## D019 MoIr3, Y at the Mo position (Y_Mo), 1 in every 6 substituted
MS-PBEl results
average DOS within approximately ±0.4 eV of the Fermi level: 0.513 states/eV per atom

## HfCuAl2 (space group P4/mmm)
SG4 results
average DOS within approximately ±0.4 eV of the Fermi level: 0.372 states/eV per atom